First-principles data

- CdS [R3m]: r²SCAN static dielectric constant κ 9.0 [measured: CdS (P63mc): static permittivity = 9.12]
- SnCdLi2S4 [I-42m, tetragonal], +3% biaxial strain parallel to (001): GGA-PBEsol static dielectric constant κ 8.7
- Mg2AgGaSe4 [I-42m]: r²SCAN static dielectric constant κ 8.0
- cubic CaSiO3 perovskite [Pm-3m]: GGA-PBEsol static dielectric constant κ 21.8 [measured: CaSiO3 (wollastonite, P-1): static permittivity = 6.17 (293 K)]
- Na3K3O2S [Cm, monoclinic]: r²SCAN static dielectric constant κ 7.5
- BiSb5O8S [P1, triclinic]: GGA-PBEsol static dielectric constant κ 36.4
- GeSe2 [I-42d, tetragonal], +3% biaxial strain parallel to (110): r²SCAN static dielectric constant κ 9.2
- GaSrBS4 [P4/nbm, tetragonal]: r²SCAN static dielectric constant κ 7.7
- SnAl2ZnAs4 [I-42m, tetragonal]: GGA-PBEsol (remark: doubtful) static dielectric constant κ 14.4
- Bi3InTl3Ba4As [Cm, monoclinic]: GGA-PBEsol (remark: doubtful) static dielectric constant κ 20.4
- NbTaZn4N6 [Cm, monoclinic]: r²SCAN static dielectric constant κ 13.0
- ordered In0.4Sc0.6N [R3m, rhombohedral], lattice parameters set to Ga2Sc3N5 values: r²SCAN static dielectric constant κ 10.6
- RbIBrCl [R3m]: r2SCAN+D3(BJ)-ATM static dielectric constant κ 9.8
- IrCdRbI2Br2Cl2 [P1, triclinic]: GGA-PBEsol static dielectric constant κ 6.5
- Cs2SeF4Cl2 [I4/m]: GGA-PBEsol static dielectric constant κ 6.5
- KLiO [F-43m]: GGA-PBEsol static dielectric constant κ 16.9